HfTa₂NbC₄(11-20) slab (R3m, No. 160), 7.9 Å slab by r2SCAN → vacuum work function 3.67 eV
MgFeIr₂(110) slab (Fm-3m, No. 225), 4.3 Å slab by PBEsol → vacuum work function 4.32 eV